DFT results

HSE06 hybrid DFT gives a neutral Cu-on-P antisite defect in Cu7P (Fm-3m, no. 225) (32-atom cell, P-rich) (remark: doubtful: it includes the strain energy of another functional's geometry) a formation energy of -0.46 eV.